CH5NaO6P2 [P21/c, monoclinic] by r2SCAN+rVV10 => mean net atomic charge of Na from Bader analysis 0.90 e, mean net atomic charge of H from Bader analysis 0.44 e, mean net atomic charge of C from Bader analysis -1.37 e, mean net atomic charge of P from Bader analysis 3.68 e, mean net atomic charge of O from Bader analysis -1.52 e
Sr2Co(CO3)F5 [P21/c, monoclinic] by r2SCAN+U => mean net atomic charge of Sr from Bader analysis 1.73 e, mean net atomic charge of Co from Bader analysis 1.73 e, mean net atomic charge of C from Bader analysis 2.36 e, mean net atomic charge of O from Bader analysis -1.28 e, mean net atomic charge of F from Bader analysis -0.74 e
K2As2Se3S [P1, triclinic] by r2SCAN+rVV10 => mean net atomic charge of K from Bader analysis 0.82 e, mean net atomic charge of As from Bader analysis 0.60 e, mean net atomic charge of Se from Bader analysis -0.65 e, mean net atomic charge of S from Bader analysis -0.88 e
LuAgOTe [P4/nmm, tetragonal] by DFT (r2SCAN) => mean net atomic charge of Ag from Bader analysis 0.17 e, mean net atomic charge of Lu from Bader analysis 2.11 e, mean net atomic charge of O from Bader analysis -1.43 e, mean net atomic charge of Te from Bader analysis -0.85 e
CaGe(PO4)2 [C2/c, monoclinic] by DFT (r2SCAN) => mean net atomic charge of Ca from Bader analysis 1.70 e, mean net atomic charge of Ge from Bader analysis 2.69 e, mean net atomic charge of P from Bader analysis 3.89 e, mean net atomic charge of O from Bader analysis -1.52 e
Ti3Cu [P4/mmm, tetragonal] by DFT (r2SCAN) => mean net atomic charge of Ti from Bader analysis 0.40 e, mean net atomic charge of Cu from Bader analysis -1.19 e
Hf3NbZn12 [P4/mmm, tetragonal] by DFT (r2SCAN) => mean net atomic charge of Hf from Bader analysis 1.37 e, mean net atomic charge of Nb from Bader analysis 0.81 e, mean net atomic charge of Zn from Bader analysis -0.41 e
LaRhPdSn2 [P4/nmm, tetragonal] by DFT (r2SCAN) => mean net atomic charge of La from Bader analysis 1.61 e, mean net atomic charge of Rh from Bader analysis -0.83 e, mean net atomic charge of Pd from Bader analysis -1.08 e, mean net atomic charge of Sn from Bader analysis 0.15 e
Mg2Ag2Ga3 [C2/m] by DFT (r2SCAN) => mean net atomic charge of Mg from Bader analysis 1.55 e, mean net atomic charge of Ag from Bader analysis -1.10 e, mean net atomic charge of Ga from Bader analysis -0.30 e
B2 cerium monotelluride by r2SCAN+rVV10 => mean net atomic charge of Ce from Bader analysis 1.25 e, mean net atomic charge of Te from Bader analysis -1.25 e
Ca2MgO3 [P-3m1, trigonal] by DFT (r2SCAN) => mean net atomic charge of Ca from Bader analysis 1.51 e, mean net atomic charge of Mg from Bader analysis 1.74 e, mean net atomic charge of O from Bader analysis -1.59 e
NaLiCu2O4 [Cm] by DFT (r2SCAN) => mean net atomic charge of Na from Bader analysis 0.87 e, mean net atomic charge of Li from Bader analysis 0.90 e, mean net atomic charge of Cu from Bader analysis 1.27 e, mean net atomic charge of O from Bader analysis -1.08 e
YPtZn2Ga [Imm2] by DFT (r2SCAN) => mean net atomic charge of Y from Bader analysis 1.80 e, mean net atomic charge of Pt from Bader analysis -1.61 e, mean net atomic charge of Zn from Bader analysis -0.15 e, mean net atomic charge of Ga from Bader analysis 0.10 e
MgCuIn3 [P21/c, monoclinic] by DFT (r2SCAN) => mean net atomic charge of Mg from Bader analysis 1.54 e, mean net atomic charge of Cu from Bader analysis -0.75 e, mean net atomic charge of In from Bader analysis -0.26 e
NaCaTlSn [F-43m, cubic] by DFT (r2SCAN) => mean net atomic charge of Na from Bader analysis 0.79 e, mean net atomic charge of Ca from Bader analysis 1.33 e, mean net atomic charge of Tl from Bader analysis -0.59 e, mean net atomic charge of Sn from Bader analysis -1.53 e
magnesium nitride chloride [R-3m, rhombohedral] by DFT (r2SCAN) => mean net atomic charge of Mg from Bader analysis 1.70 e, mean net atomic charge of N from Bader analysis -2.45 e, mean net atomic charge of Cl from Bader analysis -0.96 e
Cu2AuAl2 [C2/m] by DFT (r2SCAN) => mean net atomic charge of Cu from Bader analysis -0.59 e, mean net atomic charge of Au from Bader analysis -2.02 e, mean net atomic charge of Al from Bader analysis 1.60 e
FeRu4Ga3 [I4/mmm] by DFT (r2SCAN) => mean net atomic charge of Fe from Bader analysis 0.60 e, mean net atomic charge of Ru from Bader analysis -0.54 e, mean net atomic charge of Ga from Bader analysis 0.52 e
Ti4GeN2 [Cmcm, orthorhombic] by DFT (r2SCAN) => mean net atomic charge of Ti from Bader analysis 1.38 e, mean net atomic charge of Ge from Bader analysis -1.71 e, mean net atomic charge of N from Bader analysis -1.90 e
Hf2CoNi [P4/mmm, tetragonal] by DFT (r2SCAN) => mean net atomic charge of Hf from Bader analysis 1.37 e, mean net atomic charge of Co from Bader analysis -1.29 e, mean net atomic charge of Ni from Bader analysis -1.45 e
PrRhZn [Pnma, orthorhombic] by DFT (r2SCAN) => mean net atomic charge of Pr from Bader analysis 1.40 e, mean net atomic charge of Rh from Bader analysis -1.32 e, mean net atomic charge of Zn from Bader analysis -0.08 e
Pt2Zn [I4/mmm, tetragonal] by DFT (r2SCAN) => mean net atomic charge of Pt from Bader analysis -0.34 e, mean net atomic charge of Zn from Bader analysis 0.69 e
TiMnFeSi [F-43m, cubic] by DFT (r2SCAN) => mean net atomic charge of Ti from Bader analysis 1.27 e, mean net atomic charge of Mn from Bader analysis -0.25 e, mean net atomic charge of Fe from Bader analysis -0.60 e, mean net atomic charge of Si from Bader analysis -0.42 e
Ba4SrCl10 [I4/m, tetragonal] by r2SCAN+rVV10 => mean net atomic charge of Ba from Bader analysis 1.62 e, mean net atomic charge of Sr from Bader analysis 1.67 e, mean net atomic charge of Cl from Bader analysis -0.82 e